Simulation summary

According to WC, Zr2SnGeO8 (space group P2/m) (remark: doubtful: it includes the strain energy of another functional's geometry) has an enthalpy of mixing ΔH_mix from the P2/m end members Sn3GeO8 and Zr3GeO8 of 8.485 meV atom⁻¹.